N$_{\mathrm{O}}$-V$_{\mathrm{O}}$ in baddeleyite-type HfO$_{2}$ (on the O site with 4 Hf neighbours at a mean 2.20 Å and the O site with 4 Hf neighbours at a mean 2.20 Å, net spin 1 μB at charge 0 and 0 μB at charge -1, in a metastable form at charge 0) was studied in DD-r2SCAN (remark: the host also self-traps holes; such values missed their lab check), where its E$_{em}$^vert (h⁺ capture, initial q = -1) equals 3.51 eV and its vertical photoionization energy for hole emission from charge state 0 equals 5.47 eV.